Calculated properties

Sc5Si4 in C2/m; HSE06; DOS within ~0.2 eV of EF: 0.519 states/eV per atom
Hf3Pt in Pm-3n; HISS; DOS within ~0.2 eV of EF: 0.851 states/eV per atom
CsTcF6 in R-3m, +3% biaxial strain in the (0001) plane; PBEsol (remark: doubtful: the average over energy may be far from the value at the Fermi level itself, and can even change the other way); DOS within ~0.2 eV of EF: 1.971 states/eV per atom
Au5Cu3 in I4mm, at 4 GPa; r²SCAN+SOC; DOS within ~0.2 eV of EF: 0.268 states/eV per atom
Ni2CoAl3 in P4/mmm, on the lattice of Pt2CoAl3; PBEsol; DOS within ~0.2 eV of EF: 0.485 states/eV per atom; Voigt–Reuss–Hill shear modulus: 57.06 GPa; Young's modulus (Voigt–Reuss–Hill average): 142.1 GPa; C11: 195.8 GPa; C12: 32.32 GPa; C13: 75.40 GPa
ordered Mo0.5W0.5Pt2 in C2/m, +1.6% biaxial strain in the (100) plane; WC; DOS within ~0.2 eV of EF: 0.603 states/eV per atom
NiIrCu6 in P4/mmm, +2% biaxial strain in the (001) plane, other dimensions held; SOGGA; DOS within ~0.2 eV of EF: 0.754 states/eV per atom; strain energy per atom: 10.68 meV per atom; average of the two in-plane principal stresses (tension taken as positive): 7.566 GPa
tungsten in Fd-3m, +0.75% biaxial strain in the (001) plane; HSE06; DOS within ~0.2 eV of EF: 0.853 states/eV per atom
UIr2Ge2 in I4/mmm; PBEsol (remark: not the ground state); DOS within ~0.2 eV of EF: 1.761 states/eV per atom; degree of spin polarisation around EF: 69.70 %; maximum atom-resolved spin moment: 1.954 μB
BaPd2Zn in Pmmn; HSE06 (remark: doubtful); DOS within ~0.2 eV of EF: 0.298 states/eV per atom
ruthenium, -1.6% biaxial strain in the (0001) plane; MS-PBEl; DOS within ~0.2 eV of EF: 0.727 states/eV per atom; average electron speed at the Fermi level: 7.335 10⁵ m/s; average of the two in-plane principal stresses (tension taken as positive): -12.92 GPa
TiZr2C2 in Immm, on the lattice of HfZr2C2; HSE06; DOS within ~0.2 eV of EF: 0.443 states/eV per atom; Voigt–Reuss–Hill shear modulus: 93.78 GPa; Young's modulus (Voigt–Reuss–Hill average): 226.6 GPa; Poisson's ratio (Hill): 0.208; longitudinal sound velocity vl (polycrystalline): 6.792 km s⁻¹; speed of sound (shear waves, polycrystal): 4.123 km s⁻¹
NbSn2S6 in C2/m, +3% uniaxial strain along [001]; r²SCAN+D3(BJ); DOS within ~0.2 eV of EF: 0.196 states/eV per atom; strain energy per atom: 1.742 meV per atom; uniaxial stress (+ tensile, − compressive): 0.903 GPa
Hf3Co2Ga3 in P-62m, on the lattice of Ti3Co2Ga3; PBEsol; DOS within ~0.2 eV of EF: 0.437 states/eV per atom
InCoS2 in R-3m, on the lattice of AuCoS2; LDA; DOS within ~0.2 eV of EF: 0.347 states/eV per atom; average electron speed at the Fermi level: 4.500 10⁵ m/s; C11: 209.4 GPa; C12: 117.3 GPa; C13: 103.4 GPa; C33: 360.7 GPa
Fe5CoRh2 in I4/mmm, -2.25% biaxial strain in the (001) plane; PBEsol; DOS within ~0.2 eV of EF: 0.749 states/eV per atom; degree of spin polarisation around EF: -48.37 %; maximum atom-resolved spin moment: 2.847 μB; strain energy per atom: 11.10 meV per atom; average of the two in-plane principal stresses (tension taken as positive): -5.905 GPa